{"formula": "intermetallic Ti2RhGa", "sg": "F-43m", "xc": "DFT-r2SCAN", "plasma frequency ωp [eV]": 2.60, "vF,rms [×10⁵ m/s]": 2.57, "product of resistivity and mean free path [×10⁻¹⁶ Ω m²]": 21.1, "degree of transport spin polarisation [%]": 85}
{"formula": "intermetallic Y3Pd3Al", "sg": "Cmcm", "xc": "DFT-r2SCAN", "NN Pd–Al separation [Å]": 2.53, "shortest Pd–Pd distance [Å]": 2.81, "NN Y–Pd separation [Å]": 2.92}
{"formula": "intermetallic Au2Be", "sg": "I4/mmm", "xc": "DFT-r2SCAN", "remark": "metallic, and in good metals electrons carry most of the heat", "κel at 300 K from the Wiedemann–Franz relation [W/m-K]": 87, "bulk modulus divided by modulus of rigidity": 5.05, "compressional wave velocity [km s⁻¹]": 3.51, "shear-wave speed cs [km s⁻¹]": 1.39, "Debye sound velocity vD [km s⁻¹]": 1.58, "Debye temperature TD [K]": 193, "minimum lattice thermal conductivity κ_min [W/m-K]": 0.59}
{"formula": "CoRhPd", "sg": "Cmcm", "xc": "DFT-r2SCAN", "absorptive part of the interband relative permittivity at 3 eV": 15, "absorptive part of the interband relative permittivity at 5 eV": 5.2}